K2PbBiSb in Ima2
functional: optB86b-vdW
remark: doubtful: it includes the strain energy of another functional's geometry
energy of mixing from K2PbSb2 and K2PbBi2 in the Ibam structure: 0.843 meV/atom